[DFT-r2SCAN] polar Pca2₁ phase of HfO₂ with 6.25 cat.% Y and compensating vacancies on 1.56% of O sites, (111) layer, +3% biaxial strain, one quasi-random Hf₃₀Y₂O₆₃ structure, lowest polarization-inversion path found with no constraint on the path, 32 formula units (remark: not checked against measurements): transition-state energy for polarization switching, relative to the initial polar state = 19.0 meV per formula unit
[rev-vdW-DF2] hydroxylated m-ZrO₂(001) with 7.5 bridging OH/nm², band of the bend of OH bonded to two Zr (the 2nd highest in wavenumber of 4 such; 3 modes per cell) at the reacting site after the step O-H* + HfCl4 → O-HfCl3* + HCl, cell area 1.1 nm² (remark: not checked against measurements; the product may have lower forms): IR intensity per cell with the field normal to the surface = 3.7 km/mol